Calculated properties

CaAuAs (calcium gold arsenide) [P6_3mc] by PBEsol => B_0 64 GPa
Cu2HgSiSSe3 [Cm] by r2SCAN => average electron effective mass 0.09 m0